Cu3AsS4 (010) with a Nb (110) overlayer by r2SCAN+rVV10 → smallest cross-interface atomic separation 2.42 angstrom, interface dipole (ID) -0.53 eV
In6WO12 (12-3-1) with a CoSn2 (101) overlayer by r2SCAN+rVV10 → smallest cross-interface atomic separation 1.90 angstrom, interface dipole (ID) -0.26 eV
I4/mmm MoSi2(001) on I41/a ZrGeO4(001) by r2SCAN+rVV10 → smallest cross-interface atomic separation 1.62 angstrom, interface dipole (ID) -0.06 eV
trigonal GeO2 (10-10) with a BiGaO3 (001) overlayer by r2SCAN+rVV10 → smallest cross-interface atomic separation 1.74 angstrom